Simulation summary

r²SCAN with HSE06 band edges run on CuSCN [P63mc, #186], S self-interstitial (S_{i}), in equilibrium with the phases into which the crystal would decompose finished: energy of defect formation with the Fermi level at the gap centre = 1.42 eV